DFT results

When rhombohedral Hg2SeTe (R3m) is calculated with MS2, the volume is 32 Å³/atom. When orthorhombic CuGaSSe (Pmm2) is calculated with GGA-PBEsol, the volume is 20 Å³/atom.